compound & space group & case & functional & remark & result & expt. \\
\hline
MoWN4 & P-6m2 & 1 + 1 superlattice & DFT-PBEsol & - & hole effective mass mh* harmonically averaged over directions 0.418 m0; G_VRH 230.3 GPa; VRH Young's modulus 571.2 GPa; elastic constant C11 586.0 GPa; elastic constant C12 190.4 GPa; elastic constant C13 209.1 GPa & - \\
monoclinic potassium tetrachloroaurate & C2/c, no. 15 & - & DFT-PBEsol & - & hole effective mass mh* harmonically averaged over directions 2.298 m0 & - \\
tetragonal CuKC2 & P4_2/mmc, no. 131 & - & MS-PBEl & doubtful & hole effective mass mh* harmonically averaged over directions 1.126 m0 & - \\
trigonal Cd2Ag2ScLaP4 & P3m1, no. 156 & 2 + 2 superlattice & BEEF-vdW & - & hole effective mass mh* harmonically averaged over directions 0.215 m0 & - \\
monoclinic RuPS & P2_1/c, no. 14 & - & mTASK & - & hole effective mass mh* harmonically averaged over directions 0.650 m0 & - \\
orthorhombic Pb2Sb2O4ICl & Amm2, no. 38 & - & DFT (LDA) & - & hole effective mass mh* harmonically averaged over directions 3.321 m0 & - \\
triclinic RbHSO3 & P-1, no. 2 & - & DFT-r2SCAN & doubtful & hole effective mass mh* harmonically averaged over directions 4.324 m0 & - \\
orthorhombic CdLaCsS3 & Cmcm, no. 63 & - & DFT-PBEsol & doubtful: two programs disagree under PBEsol & hole effective mass mh* harmonically averaged over directions 0.841 m0 & - \\
monoclinic Sn4Pb2S4TeSe & Cm, no. 8 & 1 + 1 superlattice & mBJ & - & hole effective mass mh* harmonically averaged over directions 0.332 m0 & - \\
rhombohedral Fe3Hf2As2 & R3m, no. 160 & - & vdW-DF2 & - & hole effective mass mh* harmonically averaged over directions 0.417 m0 & - \\
trigonal ZnMnSr2O2SeS & P3m1, no. 156 & 1 + 1 superlattice & LDA+U & - & hole effective mass mh* harmonically averaged over directions 0.573 m0; maximum local spin moment 4.371 μB & - \\
tetragonal Ga2In2P2AsSb & P-4, no. 81 & 2 + 2 superlattice & DFT-r2SCAN & - & hole effective mass mh* harmonically averaged over directions 0.125 m0 & - \\
MgSe & P42/mnm & - & GLLB-SC & - & hole effective mass mh* harmonically averaged over directions 0.963 m0 & - \\
monoclinic GaIn3TeSeS2 & Pm, no. 6 & 1 + 1 superlattice & MS0 & - & hole effective mass mh* harmonically averaged over directions 0.473 m0 & - \\
rhombohedral BiCs2SbS4 & R3m, no. 160 & 1 + 1 superlattice & DFT-PBEsol & - & hole effective mass mh* harmonically averaged over directions 2.102 m0 & - \\
tetragonal gallium(III) telluride & I4_1md, no. 109 & - & DFT-r2SCAN & - & hole effective mass mh* harmonically averaged over directions 0.347 m0; optical transition energy (median) 4.494 eV & Ga2Te3 (α, cubic, F-43m): hole mass = 0.23 m_e \\
K6OSeS & P3m1 & 1 + 1 superlattice & mBJ & doubtful & hole effective mass mh* harmonically averaged over directions 5.186 m0 & - \\
tetragonal PbCaP2 & I-42d, no. 122 & - & DFT-r2SCAN & - & hole effective mass mh* harmonically averaged over directions 0.505 m0 & - \\
tetragonal Ga3P2As & I-4m2, no. 119 & - & DFT-PBEsol & - & hole effective mass mh* harmonically averaged over directions 0.166 m0 & - \\
TlRbLi2Se2 & P4mm & - & r²SCAN-L & doubtful & hole effective mass mh* harmonically averaged over directions 0.643 m0 & - \\
trigonal ZnMgS2 & P3m1, no. 156 & 1 + 1 superlattice & DFT-PBEsol & - & hole effective mass mh* harmonically averaged over directions 0.513 m0; G_VRH 23.25 GPa; VRH Young's modulus 62.50 GPa; νH 0.344; longitudinal acoustic velocity (polycrystalline average) 5.655 km/s; polycrystalline transverse sound velocity 2.756 km/s & - \\
monoclinic In2NaKAs2 & P2_1/m, no. 11 & 2 + 2 superlattice & DFT (LDA) & doubtful: the gap is so narrow that the bands may be inverted & hole effective mass mh* harmonically averaged over directions 0.775 m0 & - \\
tetragonal In3P2As & I-4m2, no. 119 & - & DFT-r2SCAN & - & hole effective mass mh* harmonically averaged over directions 0.129 m0 & - \\
alpha-cristobalite silica & - & - & DFT-PBEsol & - & hole effective mass mh* harmonically averaged over directions 1.786 m0 & - \\